DFT results

formula, symmetry, case, functional, remark, result
Pt3YP, #6, "Va_Pt× (9-fold site), 30-atom cell", r2SCAN, -, largest displacement of a host atom 0.174 Å
Al5NiHf, #123, "H_i×, 28-atom cell, from the pure elements", PET-OMat-S (machine-learned potential), -, formation energy 0.29 eV
TiCrC, R3m, "(11-20) surface, 5.9 Å film", HSE06, doubtful: it includes the strain energy of another functional's geometry, γ_surf 2.92 J m⁻²
Ti3LiO6, #146, "Va_Ti× (site 1 of 3), 40-atom cell", mBEEF, -, total spin magnetic moment of the cell 0.000 μB; highest spin moment of any atom 0.002 μB